Computed values

According to LDA, HfZr2N3 (P-3m1, No. 164) has an average DOS within approximately ±0.2 eV of the Fermi level of 0.297 states/eV per atom.
According to GGA-PBE, HfNi2Sb(10-10) surface (P63/mmc, No. 194) (t_film = 11.0 Å) has a mean distance to the closest neighbouring atom of 2.511 Å, a geometric slab thickness excluding atomic radii of 9.391 Å and a smallest interatomic separation of 2.364 Å.
At the GGA-PBEsol level, a sheet of Si6As5P (remark: doubtful) shows an electron affinity of 4.01 eV.
At the GGA-PBE level, Au3CuBi2In2Sn (P3m1, No. 156) shows a V/N of 25.3 Å^3/atom.